[DFT-r2SCAN] asymmetric 43.2° grain boundary (5 -8 4)/(-10 -2 1) (Σ35) in bcc Mo: radius of the largest interstitial hole, to the nearest nucleus = 2.15 Å
[DFT-r2SCAN] asymmetric 44.4° grain boundary (1 -11 5)/(-1 -1 1) (Σ21) in bcc W: radius of the largest interstitial hole, to the nearest nucleus = 2.21 Å
[DFT-r2SCAN] the asymmetric 33.6° grain boundary (-2 -13 5)/(-3 -3 2) (Σ33) in CsCl-type NiAl: radius of the largest interstitial hole, to the nearest nucleus = 2.01 Å
[DFT-r2SCAN] the Σ19 (532)[-111] symmetric tilt grain boundary in bcc Ta (remark: may depend on the cell's size): radius of the largest interstitial hole, to the nearest nucleus = 2.00 Å
[DFT-r2SCAN] the Σ9 (111)/(-1-15)[1-10] asymmetric tilt grain boundary in CsCl-type RhAl: radius of the largest interstitial hole, to the nearest nucleus = 2.11 Å
[DFT-r2SCAN] the Σ7 (321)[-111] symmetric tilt grain boundary in fcc Ir: radius of the largest interstitial hole, to the nearest nucleus = 2.17 Å
[DFT-r2SCAN] (31-44) twin boundary in rhenium with the hexagonal close-packed structure (remark: may depend on the cell's size): radius of the largest interstitial hole, to the nearest nucleus = 2.04 Å
[DFT-r2SCAN] Σ89 (850)[001] symmetric tilt grain boundary in fcc Cu: radius of the largest interstitial hole, to the nearest nucleus = 1.99 Å